Calculated properties

vdW-DF3-opt1 run on Mg₄ZrAg₅ (P4/mmm), (110) in-plane biaxial strain of +0.5% finished: density of states N(E) averaged over approximately E_F ± 0.2 eV = 0.486 states/eV per atom
GGA-PBEsol run on Rb₂K₂AgAuP₂ (Pm), (010) in-plane biaxial strain of -0.75% finished: cell volume per atom = 29 Å³ per atom
LDA+U run on Ba₃Ti₂O₇ (Imm2), (010) plane strained biaxially by -3%, remaining dimensions unchanged finished: CBM effective mass = 0.64 m_e
SevenNet-l3i5 (machine-learned potential) run on Rb₂TiBr₅ (P4/mmm) finished: heat of formation = -1.6 eV per atom
r2SCANh run on MgCdSe2 (I-42d), on the lattice of MgHgSe2 finished: computed energy band gap = 2.6 eV
SevenNet-0 (machine-learned potential) run on TlHF₂ (R-3m) (remark: without LO-TO splitting) finished: ω_max(Γ) = 1443 cm-1
HISS run on CeCuHf₂N₄ (Cmcm) finished: magnetic moment per atom = 0.1 μB per atom
mTASK run on strontium pyrotantalate (Cmcm) finished: computed energy band gap = 4.1 eV [experiment: band gap = 4.6 eV (powder)]